Calculated properties

formula  space group  system  theory  d(H–H) at the defect (64-site cell, 1 k-point) [angstrom]
CuAu-I ordered In₀.₅Ga₀.₅As  P4̄m2, #115  H in an interstitial position adjacent to H in an interstitial position (Hᵢ–Hᵢ), In/Ga ordered on alternating (001) planes (real alloy mostly random), charge state 0, Cs symmetry  PBEsol at r2SCAN's lattice  0.780